compound & space group & method & remark & ΔEf [eV/atom] \\
\hline
Ir1 Si2 & #225 & RPA@r2SCAN & - & -0.42 \\
Mg4 Pb1 S3 Se2 & #44 & DFT (PBEsol) & - & -1.10 \\
Ba1 Mn2 N1 P1 & #63 & MACE-MPA-0 (machine-learned potential) & not the ground state & -0.51 \\
Al1 Cu5 Ni6 & #71 & DFT (PBEsol) & - & -0.11 \\